Simulation summary

Formula, Symmetry, Method, Calculated bandgap [eV]
Pb₂ScSbO₆, #149, DFT-HSE06, 4.17